When H3PO4-induced splitting of Sn(OH)3-OSn(OH)3 (SnO2 model cluster) at its Sn–O bond under aqueous conditions (2 further explicit waters, etchant at 1 mol/L, a path on which the metal first binds the new group) is calculated with LC-ωPBE-D3(BJ)/SMD//B3LYP-D4 (remark: this method missed its lab check; the change with temperature is unreliable; rough, as its top isn't a saddle; the metal has fewer neighbors than in many solids, so may react far more easily than its film; the metal may hold too few waters; ωB97M-V's barriers on metals are below measured ones; forms with a further bridge, which can be much lower, were left out), the decadic logarithm of the Eyring–Polanyi rate per bond in s⁻¹ at 80 °C with etchant at 1 mol dm⁻³ is 5.4 and the decadic logarithm of the Eyring–Polanyi rate per bond in s⁻¹ at 160 °C with etchant at 1 mol dm⁻³ is 6.9.

When H3PO4-induced splitting of Si(OSiH3)(OH)2-OSiH3 (SiO2 model cluster) at its Si–O bond under aqueous conditions (1 further explicit water, etchant at 1 mol/L, associative path) is calculated with ωB97M-V/C-PCM//B3LYP-D4 (remark: this method missed its lab check; the change with temperature is unreliable), the decadic logarithm of the Eyring–Polanyi rate per bond in s⁻¹ at 80 °C with etchant at 1 mol dm⁻³ is -1.2 and the decadic logarithm of the Eyring–Polanyi rate per bond in s⁻¹ at 160 °C with etchant at 1 mol dm⁻³ is -0.7.

We ran ωB97M-V/SMD//B3LYP-D4 on the rupture of the Si–N linkage of Si(NHSiH3)2(NH2)–NH2 (a molecular model of silicon nitride) by HF and H3O⁺ acting together in water (3 further explicit waters, etchant at 1 mol/L, its parts already together, associative path) (remark: this method missed its lab check; rough, as its top isn't a saddle; ωB97M-V's Si-N barriers are far below those from measured etch rates) and found that its log10 of the per-bond transition state theory rate in s⁻¹ at 25 °C with 1 M preformed etchant complex is 6.8.

We ran r2SCAN-D4/SMD//B3LYP-D4 on the aqueous cleavage of the Si-P bond of SiH2(OH)-PH2 (a cluster model of phosphorus-doped silicon) by HF2⁻ with NH4⁺ (3 further explicit waters, etchant at 1 mol/L, its parts already together, associative path) (remark: this method missed its lab check; the change with temperature is unreliable) and found that its log10 of the per-bond transition state theory rate in s⁻¹ at 80 °C with 1 M preformed etchant complex is 3.6.

We ran DLPNO-CCSD(T)/CBS//B3LYP-D4 plus ωB97M-V/SMD solvation on the aqueous cleavage of the Si-O bond of SiH2(GeH3)-OH (a cluster model of SiGe) by OH⁻ (3 further explicit waters, etchant at 1 mol/L, associative path) (remark: this method missed its lab check; the change with temperature is unreliable) and found that its decadic logarithm of the Eyring–Polanyi rate per bond in s⁻¹ at 80 °C with etchant at 1 mol dm⁻³ is 2.9.

When the aqueous cleavage of the Si-Si bond of Si(OH)2-Si on an edge of a ten-atom cage cut from silicon and capped with H, as on a (100) face (a cluster model of silicon) by acid hydrolysis with H3O⁺ (3 further explicit waters, etchant at 1 mol/L, direct path with no adduct) is calculated with ωB97M-V/C-PCM//B3LYP-D4 (remark: this method missed its lab check; the change with temperature is unreliable; probably too high, as the hydronium must stay beside the bond), the decadic logarithm of the Eyring–Polanyi rate per bond in s⁻¹ at 80 °C with etchant at 1 mol dm⁻³ is -9.9 and the decadic logarithm of the Eyring–Polanyi rate per bond in s⁻¹ at 160 °C with etchant at 1 mol dm⁻³ is -7.9.

When Zr-N cleavage by F⁻(aq) in ZrF3-NHZr(OH)3 (oxidized Zr nitride surface, cluster model) (3 further explicit waters, etchant at 1 mol/L, a path on which the metal first binds the new group) is calculated with r2SCAN-D4/SMD//B3LYP-D4 (remark: this method missed its lab check; the change with temperature is unreliable; the metal has fewer neighbors than in many solids, so may react far more easily than its film; the metal may hold too few waters; ωB97M-V's barriers on metals are below measured ones; forms with a further bridge, which can be much lower, were left out), the decadic logarithm of the Eyring–Polanyi rate per bond in s⁻¹ at 80 °C with etchant at 1 mol dm⁻³ is 2.3.

When the aqueous cleavage of the Si-O bond of SiF3-OSiH3 (a cluster model of SiO2) by acid hydrolysis with H3O⁺ (2 further explicit waters, etchant at 1 mol/L, associative path) is calculated with LC-ωPBE-D3(BJ)/SMD//B3LYP-D4 (remark: this method missed its lab check; the change with temperature is unreliable; probably too high, as the hydronium must stay beside the bond), the decadic logarithm of the Eyring–Polanyi rate per bond in s⁻¹ at 80 °C with etchant at 1 mol dm⁻³ is 1.6 and the decadic logarithm of the Eyring–Polanyi rate per bond in s⁻¹ at 160 °C with etchant at 1 mol dm⁻³ is 2.2.

We ran LC-ωPBE-D3(BJ)/SMD//B3LYP-D4 on NH2O⁻ attack on Si(OH)3-H in water leading to Si–H cleavage (3 further explicit waters, etchant at 1 mol/L, associative path) (remark: this method missed its lab check; the change with temperature is unreliable) and found that its decadic logarithm of the Eyring–Polanyi rate per bond in s⁻¹ at 80 °C with etchant at 1 mol dm⁻³ is 2.5.

When the aqueous InF2(H2O)-NHIn(OH)2(H2O) + HF + H3O⁺ reaction (In–N cleavage, InN cluster model) (3 further explicit waters, etchant at 1 mol/L, its parts already together, a path on which the metal first binds the new group) is calculated with r2SCAN-D4/SMD//B3LYP-D4 (remark: this method missed its lab check; the change with temperature is unreliable; the metal has fewer neighbors than in many solids, so may react far more easily than its film; the metal may hold too few waters; ωB97M-V's barriers on metals are below measured ones; forms with a further bridge, which can be much lower, were left out), the log10 of the per-bond transition state theory rate in s⁻¹ at 80 °C with 1 M preformed etchant complex is 1.1.

We ran DLPNO-CCSD(T)/CBS//B3LYP-D4 plus ωB97M-V/SMD solvation on the aqueous cleavage of the Si-O bond of Si(OSiH3)(OH)2-OSiH3 (a cluster model of SiO2) by OH⁻ (2 further explicit waters, etchant at 1 mol/L, associative path) (remark: this method missed its lab check; the change with temperature is unreliable) and found that its decadic logarithm of the Eyring–Polanyi rate per bond in s⁻¹ at 80 °C with etchant at 1 mol dm⁻³ is 4.1.

We ran ωB97M-V/C-PCM//B3LYP-D4 on the aqueous cleavage of the Si-O bond of Si(OH)3-OAl(OH)3⁻ (a cluster model of a silicate of Al) by F⁻ (3 further explicit waters, etchant at 1 mol/L, associative path) (remark: this method missed its lab check; the change with temperature is unreliable; continuum solvation is poor at so high a charge; the metal has fewer neighbors than in many solids, so may react far more easily than its film; the metal may hold too few waters; forms with a further bridge, which can be much lower, were left out) and found that its decadic logarithm of the Eyring–Polanyi rate per bond in s⁻¹ at 80 °C with etchant at 1 mol dm⁻³ is -2.4.

We ran LC-ωPBE-D3(BJ)/SMD//B3LYP-D4 on the oxidation of the Si-Si bond in the SiF3-Si(GeH3)3 cluster (a model for SiGe) by the HO2⁻ anion in aqueous medium (3 further explicit waters, etchant at 1 mol/L, multistep oxidation) (remark: this method missed its lab check; the change with temperature is unreliable; another path, with a much lower barrier, may be taken instead) and found that its decadic logarithm of the Eyring–Polanyi rate per bond in s⁻¹ at 80 °C with etchant at 1 mol dm⁻³ is 4.3.

When the aqueous Si(OH)F2-OSiH3 + OH⁻ reaction (Si–O cleavage, SiO2 cluster model) (2 further explicit waters, etchant at 1 mol/L, associative path) is calculated with DLPNO-CCSD(T)/CBS//B3LYP-D4 plus ωB97M-V/SMD solvation (remark: this method missed its lab check; the change with temperature is unreliable), the decadic logarithm of the Eyring–Polanyi rate per bond in s⁻¹ at 80 °C with etchant at 1 mol dm⁻³ is 3.9.

When the Ge(GeH3)3-GeH3 + H2SO5 reaction in water (Ge–Ge bond oxidation, Ge cluster model) (3 further explicit waters, etchant at 1 mol/L, its parts already together, one-step oxidation) is calculated with PBE0-D3(BJ)/SMD//B3LYP-D4 (remark: this method missed its lab check; the change with temperature is unreliable; ωB97M-V's barriers for Ge and SiGe are far above those from measured etch rates), the log10 of the per-bond transition state theory rate in s⁻¹ at 80 °C with 1 M preformed etchant complex is -7.0 and the log10 of the per-bond transition state theory rate in s⁻¹ at 130 °C with 1 M preformed etchant complex is -5.6.

When the Sn-O bond scission of SnF3-OSi(OH)3 by water in aqueous solution, as a cluster model of Sn silicate (3 further explicit waters, in pure water, hydrolysis) is calculated with ωB97M-V/C-PCM//B3LYP-D4 (remark: this method missed its lab check; the change with temperature is unreliable; the metal has fewer neighbors than in many solids, so may react far more easily than its film; the metal may hold too few waters; ωB97M-V's barriers on metals are below measured ones; forms with a further bridge, which can be much lower, were left out), the log₁₀(k_TST/s⁻¹) per bond (pure H₂O, 80 °C) is 3.7 and the log₁₀(k_TST/s⁻¹) per bond (pure H₂O, 160 °C) is 5.5.

We ran ωB97M-V/C-PCM//B3LYP-D4 on the aqueous cleavage of the Ge-Ge bond of Ge(OGeH3)3-GeH3 (a cluster model of germanium under its native oxide) by F⁻ (3 further explicit waters, etchant at 1 mol/L, associative path) (remark: this method missed its lab check; the change with temperature is unreliable; rough, as its top isn't a saddle; ωB97M-V's barriers for Ge and SiGe are far above those from measured etch rates) and found that its decadic logarithm of the Eyring–Polanyi rate per bond in s⁻¹ at 80 °C with etchant at 1 mol dm⁻³ is -8.0.

We ran ωB97M-V/C-PCM//B3LYP-D4 on the aqueous cleavage of the Si-N bond of Si(SiH3)2(NH2)-NHSiH3 (a cluster model of silicon-rich nitride) by HF with H3O⁺ (3 further explicit waters, etchant at 1 mol/L, its parts already together, associative path) (remark: this method missed its lab check; the change with temperature is unreliable; probably overstates the barrier, as another protonated group would leave first; rough, as its top isn't a saddle; ωB97M-V's Si-N barriers are far below those from measured etch rates) and found that its log10 of the per-bond transition state theory rate in s⁻¹ at 80 °C with 1 M preformed etchant complex is 10.1.

When the splitting of SiF3-Si(SiH3)(GeH3)2 (a cluster standing in for SiGe) at its Si-Si bond by HF in water (3 further explicit waters, etchant at 1 mol/L, associative path) is calculated with LC-ωPBE-D3(BJ)/SMD//B3LYP-D4 (remark: this method missed its lab check; the change with temperature is unreliable; B3LYP-D4 and ωB97M-V disagree, so the saddle may be misplaced; a lower path may exist), the decadic logarithm of the Eyring–Polanyi rate per bond in s⁻¹ at 80 °C with etchant at 1 mol dm⁻³ is -4.0.

When hydrolysis of the Si–Ge bond in the SiGe cluster model Si(GeH3)(OH)2-GeH3 by H2O in aqueous solution (6 further explicit waters, in pure water, associative path) is calculated with PBE0-D3(BJ)/SMD//B3LYP-D4 (remark: this method missed its lab check; the change with temperature is unreliable; ωB97M-V's barriers for Ge and SiGe are far above those from measured etch rates), the log₁₀(k_TST/s⁻¹) per bond (pure H₂O, 80 °C) is 1.3 and the log₁₀(k_TST/s⁻¹) per bond (pure H₂O, 160 °C) is 1.4.

When Hf–O bond cleavage in Hf(OH)3-OHf(OH)3 (a cluster model of HfO2) by F⁻ in aqueous solution (3 further explicit waters, etchant at 1 mol/L, a path on which the metal first binds the new group) is calculated with PBE0-D3(BJ)/SMD//B3LYP-D4 (remark: this method missed its lab check; the change with temperature is unreliable; the metal has fewer neighbors than in many solids, so may react far more easily than its film; the metal may hold too few waters; ωB97M-V's barriers on metals are below measured ones; forms with a further bridge, which can be much lower, were left out), the decadic logarithm of the Eyring–Polanyi rate per bond in s⁻¹ at 80 °C with etchant at 1 mol dm⁻³ is 4.9.

We ran ωB97M-V/C-PCM//B3LYP-D4 on the aqueous cleavage of the Sb-O bond of Sb(OH)2-OSb(OH)2 (a cluster model of the native oxide of a III-V compound of Sb) by acid hydrolysis with H3O⁺ (3 further explicit waters, etchant at 1 mol/L, associative path) (remark: this method missed its lab check; the change with temperature is unreliable; probably too high, as the hydronium must stay beside the bond) and found that its decadic logarithm of the Eyring–Polanyi rate per bond in s⁻¹ at 80 °C with etchant at 1 mol dm⁻³ is 5.0 and its decadic logarithm of the Eyring–Polanyi rate per bond in s⁻¹ at 160 °C with etchant at 1 mol dm⁻³ is 4.7.

When the aqueous cleavage of the Si-Sb bond of SiH2(OH)-SbH2 (a cluster model of antimony-doped silicon) by HF2⁻ with NH4⁺ (3 further explicit waters, etchant at 1 mol/L, its parts already together, associative path) is calculated with r2SCAN-D4/SMD//B3LYP-D4 (remark: this method missed its lab check; the change with temperature is unreliable), the log10 of the per-bond transition state theory rate in s⁻¹ at 80 °C with 1 M preformed etchant complex is 4.6.

When hydrolytic cleavage of the silicon–oxygen bond of the low-k organosilicate model compound Si(CH3)(OH)2-OSiH3 by H3O⁺ in aqueous acid (4 further explicit waters, etchant at 1 mol/L, associative path) is calculated with r2SCAN-D4/SMD//B3LYP-D4 (remark: this method missed its lab check; the change with temperature is unreliable; probably too high, as the hydronium must stay beside the bond), the decadic logarithm of the Eyring–Polanyi rate per bond in s⁻¹ at 80 °C with etchant at 1 mol dm⁻³ is -0.4 and the decadic logarithm of the Eyring–Polanyi rate per bond in s⁻¹ at 160 °C with etchant at 1 mol dm⁻³ is 0.2.

We ran ωB97M-V/C-PCM//B3LYP-D4 on the aqueous cleavage of the Zr-O bond of Zr(OH)3-OZr(OH)3 (a cluster model of ZrO2) by F⁻ (2 further explicit waters, etchant at 1 mol/L, a path on which the metal first binds the new group) (remark: this method missed its lab check; the change with temperature is unreliable; the metal has fewer neighbors than in many solids, so may react far more easily than its film; the metal may hold too few waters; ωB97M-V's barriers on metals are below measured ones; forms with a further bridge, which can be much lower, were left out) and found that its decadic logarithm of the Eyring–Polanyi rate per bond in s⁻¹ at 80 °C with etchant at 1 mol dm⁻³ is 1.2.

We ran DLPNO-CCSD(T)/CBS//B3LYP-D4 plus ωB97M-V/SMD solvation on the aqueous oxidation of the Si-Si bond of SiF3-SiH3 (a cluster model of silicon) by H2O2 with F⁻ (3 further explicit waters, etchant at 1 mol/L, its parts already together, multistep oxidation) (remark: this method missed its lab check; the change with temperature is unreliable) and found that its log10 of the per-bond transition state theory rate in s⁻¹ at 80 °C with 1 M preformed etchant complex is 2.4.

We ran PBE0-D3(BJ)/SMD//B3LYP-D4 on the rupture of the Si–N linkage of Si(NHSiH3)(NH2)2–NHSiH3 (a molecular model of silicon nitride) by H3PO4 and H3O⁺ acting together in water (3 further explicit waters, etchant at 1 mol/L, its parts already together, associative path) (remark: this method missed its lab check; the change with temperature is unreliable; probably overstates the barrier, as another protonated group would leave first; ωB97M-V's Si-N barriers are far below those from measured etch rates) and found that its log10 of the per-bond transition state theory rate in s⁻¹ at 80 °C with 1 M preformed etchant complex is 6.8 and its log10 of the per-bond transition state theory rate in s⁻¹ at 160 °C with 1 M preformed etchant complex is 8.1.

When the aqueous cleavage of the Si-H bond of SiH(SiH3)F-H (a cluster model of silicon) by water (3 further explicit waters, in pure water, associative path) is calculated with r2SCAN-D4/SMD//B3LYP-D4 (remark: this method missed its lab check; the change with temperature is unreliable), the log₁₀(k_TST/s⁻¹) per bond (pure H₂O, 80 °C) is 3.7 and the log₁₀(k_TST/s⁻¹) per bond (pure H₂O, 160 °C) is 3.9.

When the silicon nitride wet-etch step in which aqueous HF with HCl breaks the Si-N bond of the model cluster Si(NH2)2(OH)-N(SiH3)2 (3 further explicit waters, etchant at 1 mol/L, its parts already together, associative path) is calculated with ωB97M-V/C-PCM//B3LYP-D4 (remark: this method missed its lab check; the change with temperature is unreliable; probably overstates the barrier, as another protonated group would leave first; ωB97M-V's Si-N barriers are far below those from measured etch rates), the log10 of the per-bond transition state theory rate in s⁻¹ at 80 °C with 1 M preformed etchant complex is 3.6.

When H3PO4-induced splitting of Si(OH)3-OSiH3 (SiO2 model cluster) at its Si–O bond under aqueous conditions (1 further explicit water, etchant at 1 mol/L, associative path) is calculated with LC-ωPBE-D3(BJ)/SMD//B3LYP-D4 (remark: this method missed its lab check; the change with temperature is unreliable), the decadic logarithm of the Eyring–Polanyi rate per bond in s⁻¹ at 80 °C with etchant at 1 mol dm⁻³ is 0.3 and the decadic logarithm of the Eyring–Polanyi rate per bond in s⁻¹ at 160 °C with etchant at 1 mol dm⁻³ is 0.5.

We ran LC-ωPBE-D3(BJ)/SMD//B3LYP-D4 on the aqueous cleavage of the Ge-O bond of GeH(SiH3)2-OH (a cluster model of SiGe) by water (3 further explicit waters, in pure water, associative path) (remark: this method missed its lab check; the change with temperature is unreliable) and found that its log₁₀(k_TST/s⁻¹) per bond (pure H₂O, 80 °C) is -3.7 and its log₁₀(k_TST/s⁻¹) per bond (pure H₂O, 160 °C) is -2.1.

When the rupture of the Si–N linkage of Si(NHSiH3)2(NH2)-NH2, a molecular model of silicon nitride, by F⁻ together with NH4⁺ in aqueous medium (3 further explicit waters, etchant at 1 mol/L, its parts already together, associative path) is calculated with LC-ωPBE-D3(BJ)/SMD//B3LYP-D4 (remark: this method missed its lab check; the change with temperature is unreliable; ωB97M-V's Si-N barriers are far below those from measured etch rates), the log10 of the per-bond transition state theory rate in s⁻¹ at 80 °C with 1 M preformed etchant complex is 4.7.